DFT results

## clean (110) facet of Mo, reaction GaMe3 → C3H8Ga* + H* (by C-H scission; GaMe3 = trimethylgallium) at a full inhibitor layer of butanethiol (bound by BuSH → C4H9S* + ½ H2; 5.9 per nm²), cell footprint 1.54 nm²
r²SCAN+rVV10 results
remark: an unconfirmed saddle
reacting C···H separation at the transition state: 1.33 Å
reacting H···Mo separation at the transition state: 1.88 Å
reacting C···Mo separation at the transition state: 2.70 Å

## amorphous InGaZnO4 of low density (4.75 g/cm³), O atom (neighbours Zn at 1.92 Å (which has 4 O), In at 2.00 Å (4 O), In at 2.08 Å (5 O); 2.39 Å from the defect) at an O vacancy (charge +2; the missing O was bonded to 3 In; nearest metals In at 2.4 Å, In at 2.6 Å, In at 2.9 Å, Zn at 3.1 Å and In at 4.0 Å), 1 eV broadening, energy scale calibrated to ZnO's measured peak
r²SCAN with a full core hole results
remark: not checked against measurements; a learned potential made the glass
O K-edge absorption intensity at the top of peak 1 of 4 (as a cross section): 0.88 Mb
oxygen K-edge photoabsorption cross section at peak 2 of 4: 0.88 Mb
O K-edge absorption cross section at the 3rd of 4 peaks: 0.44 Mb
σ_peak (O K-edge, peak 4 of 4): 0.46 Mb

## gas-phase dissociation Si(O)MeCl → Si(O)Me + Cl
PBE0-D3(BJ)//ωB97X-D3(BJ) results
remark: not checked against measurements
BDE at 0 K: 4.51 eV

## the aqueous cleavage of the Si-N bond of Si(NH2)F2-NH2 (a cluster model of silicon nitride) by water, 3 further explicit waters, in pure water, associative path
ωB97M-V/C-PCM//B3LYP-D4 results
remark: this method missed its lab check; ωB97M-V's Si-N barriers are far below those from measured etch rates
Gibbs free energy barrier at 25 °C (largest rise from the reactants or any preceding minimum): 48.1 kJ/mol
log10 of the reaction rate per bond in 1/s from the Eyring equation for pure water at 25 °C: 4.4

## the gas-phase reaction P(OH)2 → P(OH) + OH
PBE0-D3(BJ) results
remark: not checked against measurements
BDE_298: 390.6 kJ/mol
entropy of reaction at 298 K and 1 bar: 134 J/(mol K)

## diamond cubic Si in Fd-3m, interstitial Tc, net spin 1 μB at charge 0 and 2 μB at charge -1
HSE06 hybrid DFT results
E(0/-) - E_VBM: 0.97 eV
E_CBM - E(0/-): 0.17 eV

## one Bi atom on freestanding single-layer h-BN with an isolated N monovacancy, relaxed adsorption geometry, approach from above, periodic sheet of 71 atoms
r²SCAN+rVV10 results
E_HOMO − E_vac (atom side): -5.37 eV
absolute LUMO level on the vacuum scale, atom side: -2.05 eV

## anatase TiO2 co-doped with 1 Al on Ti and 1 F on O sites per 16 formula units, zero-stress geometry in Pm, lowest-energy atomic arrangement found, directions of the perfect anatase cell, taking a ≤ b
DFT (PBEsol) results
remark: the same calculation in r2SCAN+rVV10 missed its lab check
frequency of the a-polarised soft phonon: 244 1/cm
polar soft-mode frequency ωSM along b: 192 1/cm
c-axis soft-mode frequency: 310 1/cm
ratio of the soft-mode dielectric strength to the ionic permittivity along a: 0.35
relative contribution of the soft mode to the lattice dielectric constant along b: 0.19
fractional soft-mode contribution to ε_ion along c: 0.17

## one Re atom on free-standing pristine monolayer 1T-TiS2
rev-vdW-DF2 on r²SCAN+rVV10 geometries results
remark: not checked against measurements
through-plane migration barrier across the sheet from the deepest site: 1.69 eV

## Cu in Fm-3m, free-standing 1.77 nm thick (110) film, 14 atomic layers, 300 K, current along [1-10]
r2SCAN meta-GGA results
remark: not checked against measurements
ballistic electrical conductance per unit transverse length: 27.0 G₀/nm
Sharvin conductance per unit area: 1.18 ×10¹⁵ S/m²
(G_bal/A)/(G_bal/A)_bulk: 1.01
relative conductivity σ/σ_bulk (constant-τ approximation, same τ for both): 0.950

## amorphous InGaZnO_x (In/Ga/Zn molar ratio 5/1/3), In atom (bonded to 5 O; to 4 O without the defect; 2.91 Å from the defect) at interstitial H (charge +1; as a hydroxyl; nearest metals Zn at 2.6 Å, In at 2.8 Å, Zn at 2.8 Å, In at 2.9 Å and Ga at 3.0 Å)
LAK on r²SCAN geometries results
remark: such values missed their lab check, which had only other elements; a learned potential made the glass; includes a lasting rearrangement of the glass; the sign means little, as η is near 1
¹¹⁵In quadrupolar coupling constant C_Q: 173 MHz

## HfF4 at the β-Si3N4(0001) surface with F and NH densities of 6.0 and 6.0 per nm², not dissociated, surface concentration 0.67E14 cm-2
r²SCAN+rVV10 results
length of the shortest adsorbate-to-surface Hf-F bond: 2.31 Å
largest change in hafnium-fluorine bond length on adsorption: 0.021 Å